First-principles data

| formula | space group | system | method | remark | result |
|---|---|---|---|---|---|
| LaFeSi | P4/nmm | (100) surface, 4.0 Å film | vdW-DF-C09 | doubtful: it includes the strain energy of another functional's geometry | surface energy 1.7 J/m² |
| Zn5S4Te | Cm | Se substituting for S (site 2 of 4), 1 in 12 | DFT (PBEsol) | - | substitution energy 0.3 eV |
| Al$_2$NP | P3m1, No. 156 | (11-20) face, 8.6 Å thick film | DFT (PBE) | doubtful: it includes the strain energy of another functional's geometry | surface energy 0.3 J/m² |
| ordered In$_{0.5}$Ga$_{0.5}$P$_{0.5}$As$_{0.5}$ | P1, No. 1 | - | hybrid DFT (HSE06) | - | calculated widest gap near the Fermi level 1.017 eV; calculated gap between filled and empty levels 1.017 eV |
| Cu$_5$Co | P2/m, No. 10 | (001) face, 12.4 Å thick film | RPBE | - | magnetic moment 0.2 μB per atom |
| iron | Fm-3m, No. 225 | neutral interstitial H atom, 27-atom host supercell, chemical potentials taken from the elemental phases | PET-OMat-S (machine-learned potential) | - | formation energy 0.2 eV |
| MnMg$_2$B$_6$ | C2/m, No. 12 | (001) face, 6.2 Å thick film | DFT (PBE) | - | mean distance to the nearest neighbour 1.883 Å; distance between the film's outermost nuclei 4.350 Å; shortest distance between two atoms 1.632 Å |
| ordered W$_{0.4}$Mo$_{0.6}$ | Fmmm, No. 69 | (010) face, 8.9 Å thick film | EAM (force field) | - | surface energy 2.3 J/m² |
| PbKCsO$_3$ | P2$_1$/m, No. 11 | - | DFT (LDA) | doubtful: it includes the strain energy of another functional's geometry | formation energy -1.5 eV per atom |
| lacunar spinel Ta$_4$GaSe$_8$ | - | (001) face, 15.5 Å thick film | DFT (PBEsol) | - | work function 4.6 eV |
| fcc scandium | - | (111) face, 5.4 Å thick film | SCAN | doubtful: it includes the strain energy of another functional's geometry | surface energy 1.2 J/m² |
| Ti2GeO6 | C2 | - | DFT (LDA) | doubtful: it includes the strain energy of another functional's geometry | energy of mixing from TiO2 and GeO2 in the P3221 structure -1.044 meV/atom |